Computed values

Formula & Space group & System & Functional & Result \\
\hline
Sc$_{2}$FeCo$_{3}$ & P6$_{3}$/mmc, No. 194 & - & PBEsol+SOC & density of states within about 0.4 eV of the Fermi level 1.131 states/eV per atom; largest spin moment on one atom 1.946 μB; largest orbital moment on one atom, in size 0.057 μB \\
CdAt2 & R-3m & sheet, 2 layers & r²SCAN+D3(BJ) & electron affinity 3.83 eV \\